Calculated properties

We ran rev-vdW-DF2 on Ni(CH3C(O)CHC(CH2)O)(acac) adsorbed on Al-terminated Ni2Al3(10-11) (acac: acetylacetonate) and found that its shortest adsorbate-to-substrate Ni–Al bond distance is 2.28 angstrom, its shortest adsorbate-to-substrate C–Al bond distance is 2.07 angstrom, its shortest adsorbate-to-substrate O–Al bond distance is 1.79 angstrom, its longest carbon-carbon bond length in the adsorbate is 1.52 angstrom, its length of the longest Ni-O bond within the adsorbed species is 2.18 angstrom and its length of the longest C-O bond within the adsorbed species is 1.50 angstrom.